Simulation summary

Task: estimate the r2SCAN meta-GGA result for Rh2Fe2SrBaP4 (C222).
Answer: mean distance from Sr to its 22 nearest neighbours 3.608 Å